Calculated properties

According to r2SCAN, CdK2O4Sn (301) (space group I-4, no. 82) (remark: perhaps lowered by a distortion) has an E_surf of 0.71 J/m^2. According to r2SCAN+U, AgTaO3 (space group R-3c) has a shear modulus of elasticity of 81 GPa and a modulus of elasticity in tension of 214 GPa. At the r2SCAN level, Al2Ni5Pd (space group P4/mmm, no. 123) shows a modulus of elasticity in tension of 240 GPa. At the HSE06 level, Sr3MoO6 (space group R-3) shows a calculated direct gap E_g^dir of 3.92 eV. According to HSE06, Ag4Ge2HgS7 (space group Cc, no. 9) has a calculated bandgap energy of 1.63 eV. At the HSE06 level, NaSc3Ga4Zr2N10 (space group R3m) shows a calculated bandgap energy of 0.00 eV. According to r2SCAN, FeNiP (space group P4/nmm, no. 129) has a compression modulus of 161 GPa. At the r2SCAN level, Al2MgNi (space group P4/mmm, no. 123) shows a net spin moment of 0.00 μ_B/atom. At the r2SCAN level, N10Ti9 (space group Cmmm, no. 65) shows a net spin moment of 0.00 μ_B/atom. According to r2SCAN, the N interstitial in CoSc2Zr (space group Pnma, no. 62) (remark: in a cell of 16 atoms) has a single-atom nitrogen binding energy in the host of 4.11 eV and a volume occupied by a single inserted N atom of -0.8 Å3. At the r2SCAN level, pyrochlore Gd2Mn2O7 (111) (remark: may be polar) shows an E_surf of 1.33 J/m^2. According to PBEsol, Ba3MoSb2Th3 (space group P-62m, no. 189) has a volume per atom of 33.3 Å^3/atom.